Crystal; Symmetry; Case; Functional; Remark; Result
individual Si atom on the (111) surface of Ag; -; -; transition-state theory on PBEsol with r2SCAN+rVV10's prefactor; "the same calculation in r2SCAN+rVV10 missed its lab check on barriers; the prefactor is assumed, and may be tenfold off"; "rate per path of exchange with a surface atom (25 °C) 17 s⁻¹; rate per path of exchange with a surface atom (100 °C) 3200 s⁻¹; rate per path of exchange with a surface atom (250 °C) 1.2e+06 s⁻¹; rate per path of exchange with a surface atom (400 °C) 3.4e+07 s⁻¹"
a-InGaZnO (In:Ga:Zn = 5:1:6); -; "Zn atom (bonded to 4 O; 3.64 Å from the defect) at an O vacancy (charge +2; the missing O was bonded to 2 In and 2 Zn; nearest metals In at 2.2 Å, Zn at 2.2 Å, Zn at 2.2 Å, In at 2.3 Å and Zn at 3.6 Å)"; DFT-r2SCAN; "not checked against measurements; a learned potential made the glass; includes a lasting rearrangement of the glass; without the cell's charged background, about 0.2 eV higher per unit of positive charge; with the core hole its sign may differ"; "initial-state Zn 1s binding-energy shift (relative to its element's mean in the defect-free film) 0.59 eV; initial-state Zn 1s binding-energy shift (relative to the same atom without the defect) 0.41 eV"
rock-salt TiC; Fm-3m; Ir substitutional on Ti (Ir_{Ti}); DFT-r2SCAN; not checked against measurements; isotropic principal value of the elastic dipole (positive if it expands the crystal) -1.1 eV
one Br atom filling a single Ti vacancy 4.0 Å beneath the Al-terminated (110) facet of Al3Ti; -; relaxed Br position: off-site; rev-vdW-DF2; a host atom moved far off its site; "height of Br above the clean surface's top atoms -2.53 Å; displacement of Br from the lattice site 1.49 Å; distance from Br to the nearest Al 2.65 Å; distance from Br to the nearest Ti 2.91 Å; Bader charge of Br -1.00 e; largest displacement of a host atom 1.23 Å"
amorphous In-Ga-Zn oxide (In:Ga:Zn = 2:1:2); -; "O atom (bonded to 1 In, 2 Ga and 1 Zn; 3.40 Å from the defect) at an O vacancy holding two H (charge 0; as two H on metals; the missing O was bonded to 2 In, 1 Ga and 1 Zn; nearest metals Zn at 1.9 Å, In at 2.2 Å, Ga at 2.3 Å, In at 2.6 Å and Zn at 3.1 Å)"; DFT-r2SCAN; "such values missed their lab check; a learned potential made the glass; includes a lasting rearrangement of the glass"; "quadrupole coupling C_Q of ¹⁷O -3.43 MHz; field-gradient asymmetry η 0.68"
Rh; Fm-3m; -; optB88-vdW; -; change in relaxed volume from rev-vdW-DF2's 1.8 %
molecular N2 at an interstitial site in a-Ga2O3; -; at the edge of a void, where it stays intact as N2 at net charge 0, neither N attached to a metal, electron chemical potential at the CBM, N2 gas reservoir; DFT-r2SCAN; "a learned potential made the glass; not checked against measurements; without dispersion; one site in one model"; formation energy (charge 0) 0.44 eV
OH⁻-induced Si–Si bond breaking in SiH(OSiH3)(SiH3)–SiH3 in water (cluster model for native silicon oxide); -; explicit solvation by 3 further H2O, 1 mol dm⁻³ etchant, by an associative mechanism; r2SCAN-D4/SMD//B3LYP-D4; this method missed its lab check; "Gibbs energy of the reactant complex relative to the separated reactants (25 °C) 32.0 kJ/mol; Gibbs energy of the first intermediate relative to the separated reactants (adduct, 25 °C) 11.5 kJ/mol; Gibbs energy of the second transition state relative to the separated reactants (Si-Si breaks, 25 °C) 25.3 kJ/mol; Gibbs energy of the second intermediate relative to the separated reactants (with the bond broken and a new group on the center, 25 °C) 4.7 kJ/mol; Gibbs energy of the third transition state relative to the separated reactants (H transfer, 25 °C) -2.4 kJ/mol; Gibbs energy of the product complex relative to the separated reactants (25 °C) -99.7 kJ/mol"
amorphous InGaZnO4; -; "Zn atom (with a share of the trapped electrons; neighbours O at 1.99, 2.00 and 2.02 Å; nearest metal Ga at 2.44 Å; 1.86 Å from the defect) at an O vacancy holding one H (charge -1; as H on metal; the missing O was bonded to 3 In and 1 Ga; nearest metals Ga at 1.5 Å, Zn at 1.9 Å, Ga at 2.2 Å, Zn at 3.2 Å and Ga at 3.3 Å)"; DFT-r2SCAN; "a learned potential made the glass; metals trap two of the electrons, and in HSE06 such forms are almost never as stable as charge +1"; gain of s electrons in the atom's sphere (relative to the same atom without the defect) 0.08
β-ZrF4(100); -; reaction ZrI* + F* + HI(g) → ZrI2* + HF(g) at a top Zr atom (originally bonded to 6 F), 1.54 nm² cell; RPBE//r2SCAN+rVV10; not checked against measurements; reaction energy of the ligand's uptake 1.03 eV
gaseous Si(GeH3)F3; -; name: trifluoro(germyl)silane; ωB97X-D3(BJ); -; "Hirshfeld charge on the Si atom 0.49 e; Hirshfeld charge on the germyl ligand 0.08 e; Hirshfeld charge on each F atom -0.19 e"
Si; -; S–Cl complex (S_{Si}–Cl_{i}), spin state with total moment 0 μB for defect charge +1 and 1 μB for defect charge 0; HISS; "it has rearranged away from the named sites; such values missed their lab check"; relaxation energy (charge +1, from the geometry of charge 0) 0.46 eV
exchange reaction ZrF4(g) + Al(C2H5)3(g) → Zr(C2H5)F3(g) + Al(C2H5)2F(g); -; -; ωB97X-D3(BJ); -; "Zr-C distance (new bond in the first product) 2.19 Å; Zr-C Mayer bond order (new bond in the first product) 0.98; Hirshfeld charge on the Zr in the first product 0.93 e; Al-F distance (new bond in the second product) 1.67 Å; Al-F Mayer bond order (new bond in the second product) 1.06; Hirshfeld charge on the Al in the second product 0.63 e"
gaseous LaEtCl2⁻; -; doublet, anion of: dichloro(ethyl)lanthanum; ωB97X-D3(BJ); -; "Hirshfeld charge on the La atom 0.23 e; Hirshfeld charge on the ethyl ligand -0.38 e; Hirshfeld charge on each Cl atom -0.42 e; Hirshfeld spin population on the La atom 0.90; Hirshfeld spin population on the ethyl ligand 0.07; Hirshfeld spin population on each Cl atom 0.01"
aqueous conversion of [MoO2(C2HO4)2(H2O)2] (distorted octahedral, singlet, ligand bound by 2 carboxyl O, protonated at carboxyl O ×2) to [MoO2(C2HO4)2(H2O)] (octahedral, singlet, ligand bound by 3 carboxyl O, protonated at carboxyl O ×2); -; "balanced by liquid water; ligand, in any protonation state: oxalate"; PBE0-D3(BJ)/SMD//B3LYP-D4 with no outer waters; not checked against measurements; standard Gibbs energy change at 25 °C -17.7 kJ/mol
the reaction Ru(EtCp)2* → Ru(EtCp)* + (EtCp)* on Ru(10-15) precovered with 1.2 (EtCp) per nm²; -; 1.69 nm² cell; harmonic transition-state theory on rev-vdW-DF2; "this method missed its lab check on clean surfaces' barriers; may be too fast, as any rise to the separated fragments isn't counted"; log10 of the reaction probability per collision from the gas (300 °C, if the layer doesn't block it) 0.0
the gas-phase ion-pair formation e⁻ + PbF → Pb⁺ + F⁻ + e⁻; -; -; ωB97M-V//ωB97X-D3(BJ); not checked against measurements; thermochemical threshold energy at 0 K 7.72 eV
bare TiN(100); -; reaction BH3 → BH2* + H* (dissociative adsorption), 1.16 nm² cell; r2SCAN+rVV10; -; "Bader charge of the reacting B atom at the transition state 1.65 e; Bader charge of the reacting H atom at the transition state -0.51 e"
Sn_W in free-standing monolayer 2H-WS2; -; -; rev-vdW-DF2; "a lower bound, as the guest's own compounds aren't counted; not checked against measurements"; "formation energy when neutral (W-rich, with Sn from α-Sn) 5.38 eV; formation energy when neutral (S-rich, with Sn from α-Sn) 2.89 eV"
Si vacancy with added 3 H near the interface of SiO2 on Si(001) (model 3); -; 3.4 Å deep in Si, measured from interface 1; DFT-r2SCAN; "one site in one model; one charge is only metastable; the same calculation in HSE06 missed its lab check"; transition level above valence band of Si (+1/0) -0.17 eV
clean tungsten (110) surface; -; pyridine adsorbed, slab cell with a surface area of 1.13 nm²; r2SCAN+rVV10; -; "shortest distance from the molecule's N to the surface's W 2.08 Å; shortest distance from the molecule's C to the surface's W 2.19 Å; elongation of the molecule's most stretched N-C bond on adsorption 6 %; net Bader charge of the adsorbed molecule -1.25 e"
wurtzite Al0.75Sc0.25N carrying Be on the cation sublattice at 4.17% site occupancy and O on the anion sublattice at 4.17% site occupancy; -; zero external stress, random alloy modelled by one Al34Sc12Be2N46O2 SQS; r2SCAN+rVV10; -; "effective coordination number of Al 4.0; mean bond length of Al 1.895 Å; effective coordination number of Sc 4.0; mean bond length of Sc 2.073 Å; effective coordination number of Be 3.0; mean bond length of Be 1.712 Å"
alpha-quartz SiO2; P3221; Ge on Si's site next to interstitial O, charge +2, spin 1, about C1 symmetry, nucleus: O with 1 Si at 1.64 Å and 1 Ge at 1.72 Å, 2.61 Å from the atom with the most spin; DD-PBE0 on HSE06 geometries; -; "isotropic ¹⁷O hyperfine coupling a -2.53 MHz; axial ¹⁷O hyperfine coupling b (A∥ = a + 2b) -1.41 MHz; quadrupole coupling eQVzz/h of ¹⁷O -6.58 MHz; net spin on the atom (in its Voronoi cell) 0.011 electrons"
a-In-Ga-Zn-O (In:Ga:Zn = 2:3:1) containing an O_i defect; -; site with a peroxide configuration at q = 0, O–In bonds of 2.13 and 2.19 Å on one O, O–Ga of 2.00 Å and O–Zn of 2.01 Å on the other; HSE06 (relaxed in HSE06); "a learned potential made the glass; not checked against measurements, and a related check on crystals missed; one site in one model"; effective correlation energy U -1.50 eV